Simulation summary

crystal	space group	case	method	remark	result
MgRh2Al	P4/mmm	(110) surface, 4.2 Å film	r2SCAN+SOC	-	work function 4.4 eV
AlFe3Ni4	C2/m	Cu dopant on an Al site (Cu_Al), 1-in-4 replacement	r2SCAN	-	DOS within ~0.4 eV of EF 0.587 states/eV per atom; spin polarisation of the electronic states near the Fermi level -48.14 %; total magnetization of the cell 44.4 μ_B; largest on-site spin moment 3.023 μ_B
CaF6Mn	R-3	neutral Mn antisite on the Ca site (Mn_Ca), supercell of 32 atoms	DD-RSH-CAM	-	calculated largest energy gap near the Fermi level 3.707 eV; calculated gap between the highest occupied and lowest unoccupied levels 3.707 eV; total magnetization of the cell 17 μ_B; largest on-site spin moment 4.379 μ_B
Co2PtNi2Al5	P4/mmm	(110) surface, 4.0 Å film	HSE06	doubtful: it includes the strain energy of another functional's geometry	specific surface energy 2.0 J/m^2
BaMgO5Y2	Immm	-	HSE12	-	calculated min. direct gap 4.954 eV
WIrCo2	-	(010) film, about 9 Å thick ({10-10} on the underlying hexagonal axes), with Rh for the outermost Ir	r2SCAN	-	calculated bandgap energy 0.0 eV
Ga2Al3	R-3m	(10-11) surface, 5.0 Å film	r2SCAN	doubtful	DOS within ~0.2 eV of EF 0.337 states/eV per atom
V4N3	I4/mmm	(100) surface, 8.1 Å film	HISS	-	work function 3.3 eV
As4BeCdGe2	I-4	Sb dopant on a Ge site (Sb_Ge) (site 1 of 2), 1-in-10 replacement	HSE06	doubtful	total magnetization of the cell 0.250 μ_B; largest on-site spin moment 0.025 μ_B
Hf2Pd2Au	Cmcm	(001) surface, 9.7 Å film	optB88-vdW	-	work function 4.0 eV
IrSn2	Fm-3m	Pd dopant on a Sn site (Pd_Sn), 1-in-16 replacement	PET-OMAD-S (machine-learned potential)	-	substitutional energy 0.7 eV
As3Fe2Ti4	-	(010) slab, film thickness ca. 11 Å, Miller–Bravais indices {10-10} in the hexagonal parent, Zr substitution at the outermost Ti positions	r2SCAN	-	magnetization M 0.4 μB per atom